Computed values

r2SCAN run on U2PaS6 in Immm finished: orbital-resolved DOS at EF for Pa 6d (eV⁻¹ per Pa atom) = 0.013, orbital-resolved DOS at EF for Pa 5f (eV⁻¹ per Pa atom) = 0.24, orbital-resolved DOS at EF for U 6d (eV⁻¹ per U atom) = 0.042, orbital-resolved DOS at EF for U 5f (eV⁻¹ per U atom) = 1.19, orbital-resolved DOS at EF for S 3p (eV⁻¹ per S atom) = 0.024
r2SCAN + spin-orbit coupling run on Ca4GeN4 in P21/c finished: σ/τ at zero doping and T = 900 K = 0.00012 ×10¹⁸ per Ω m s
r2SCAN run on AuRb2F4 in P4/mmm finished: EFG asymmetry (Rb) = 0.28, Vzz at the Au nucleus = 22.7 ×10²¹ V/m², EFG asymmetry (Au) = 0.00
r2SCAN+rVV10 run on PtS2O8 in C2/m finished: rms displacement of Pt along the a axis at 298 K = 0.107 Å, root-mean-square displacement of platinum atoms along b at 298 K = 0.108 Å, rms vibrational amplitude of platinum in the c direction at 298 K = 0.072 Å, rms displacement of S along the a axis at 298 K = 0.108 Å, root-mean-square displacement of sulfur atoms along b at 298 K = 0.129 Å, rms vibrational amplitude of sulfur in the c direction at 298 K = 0.081 Å
HSE06 run on Al25Hf12.5O62.5 glass (at.%), N at an interstitial site (N_i) (remark: this method missed its lab check; a learned potential made the glass) finished: std. dev. over sites, vertical level vs. VBM, -2 → -1 = 0.36 eV
r2SCAN run on InIr5Sc2Si2 in P4/mbm finished: EFG asymmetry (Si) = 0.45
r2SCAN+rVV10 with HSE06 band edges run on SnSe2 on BiTeI finished: Ec(SnSe2) - Ec(BiTeI) = 0.295 eV
r2SCAN+rVV10 run on CuS(0001) [P6_3/mmc]/Ge2Sb2Te5(0001) [P-3m1] junction finished: minimum atom–atom distance between film and substrate = 2.81 Å, interfacial dipole = 0.73 eV